First-principles data

| crystal | space group | functional | result |
|---|---|---|---|
| CsBeAsO4 | Pna21 | r2SCAN | net spin moment 0.00 μ_B/atom |
| AcAgBi₂ | P4/nmm, no. 129 | r²SCAN+rVV10 | shear elastic modulus 25 GPa; modulus of elasticity 65 GPa |
| ZnMnTi2O6 | R-3 | r²SCAN+U | compression modulus 184 GPa |
| Y₃VO₆ | R3̄, no. 148 | spin-polarised G0W0 from HSE06 | energy of the lowest unoccupied d state relative to the CBM (G0W0 on HSE06) 0.00 eV |
| ordered Hg₀.₅Zn₀.₅SiP₂ | I4̄, no. 82 | HSE06 | modulus of elasticity 130.6 GPa; shear elastic modulus 52 GPa; K0 89 GPa; A^U 0.52 |
| MnPd₃Cu₄ | R3̄m, no. 166 | r2SCAN | formation energy per atom -0.17 eV atom⁻¹ |
| ordered Cd₀.₅Zn₀.₅Te | I4̄2d, no. 122 | the RPA on a second structure type (on r²SCAN's orbitals) | E_rel (α-NaFeO₂ type, RPA) 248 meV per atom; abs(E_RPA − E_RPA(α-NaFeO₂-type)) 248 meV per atom |
| SrO2 | I4/mmm | r2SCAN | shear elastic modulus 48.8 GPa; modulus of elasticity 123 GPa |